Simulation summary

Si3Ge (P-4m2) at a substitutional Al doping level of 1.5×10²¹/cm³ (4.17% of Si positions), ordered alloy, periodic array of neutral dopants, site beside 2 Si and 2 Ge, at the undoped r2SCAN lattice, site symmetry mm2, no spin-orbit coupling by HSE06 on r2SCAN geometries (remark: not checked against measurements; another form is close in energy, and other methods may prefer it) -> Fermi level below the valence band edge (undoped host with as many holes in rigid bands) 0.423 eV, density of states at the Fermi level (undoped host with as many holes in rigid bands) 5.9e+21 per eV per cm³
Ga-doped Si3Ge (P-4m2, 3.12% of Ge sites substituted, 3.8×10²⁰ cm⁻³), neutral dopants arranged periodically in an ordered alloy, fixed undoped r2SCAN cell, without spin-orbit interaction by r2SCAN meta-GGA (remark: not checked against measurements) -> Fermi level below the valence band edge (undoped host with as many holes in rigid bands) 0.187 eV, density of states at the Fermi level (undoped host with as many holes in rigid bands) 3.4e+21 per eV per cm³
Ge (Fd-3m) with In on 1.85% of the Ge sites (8.1×10²⁰ cm⁻³), periodic array of neutral dopants, at the undoped r2SCAN lattice, no spin-orbit coupling, conduction band edge taken at L by LAK on r2SCAN geometries (remark: not checked against measurements) -> Fermi level below the valence band edge (undoped host with as many holes in jellium) 0.357 eV
heavily doped GaAs (F-43m) with 3.7% substitution of As by Ge ([Ge] = 8.1×10²⁰ cm⁻³), non-SOC calculation, ordered array of neutral impurities, host at its undoped r2SCAN lattice constants by r2SCAN meta-GGA (remark: not checked against measurements) -> Fermi level below the valence band edge 0.250 eV, Fermi level below the conduction band edge 1.093 eV
Ga-doped SiGe (F-43m, 6.25% of Ge sites substituted, 1.5×10²¹ cm⁻³), neutral dopants arranged periodically in an ordered alloy, fixed undoped r2SCAN cell, without spin-orbit interaction by HSE06 on r2SCAN geometries (remark: not checked against measurements) -> Fermi level below the valence band edge 0.427 eV, Fermi level below the conduction band edge 1.422 eV
heavily doped InAs (F-43m) with 3.12% substitution of In by Be ([Be] = 5.6×10²⁰ cm⁻³), periodic doping, neutral charge state, lattice vectors held at pristine r2SCAN+rVV10 values, SOC off by r2SCAN meta-GGA (remark: not checked against measurements) -> Fermi level below the valence band edge (undoped host with as many holes in jellium) 0.181 eV
boron-doped silicon (Fd-3m) with a substitutional dopant concentration of 7.7×10²⁰ cm⁻³ (1.56 at.%), non-SOC calculation, ordered array of neutral impurities, host at its undoped r2SCAN lattice constants by TASK on r2SCAN geometries (remark: not checked against measurements) -> Fermi level below the valence band edge 0.288 eV, Fermi level below the conduction band edge 1.295 eV
heavily doped GaAs (F-43m) with 1.56% substitution of Ga by Cd ([Cd] = 3.4×10²⁰ cm⁻³), non-SOC calculation, ordered array of neutral impurities, host at its undoped r2SCAN lattice constants by TASK on r2SCAN geometries (remark: not checked against measurements) -> Fermi level below the valence band edge (undoped host with as many holes in jellium) 0.151 eV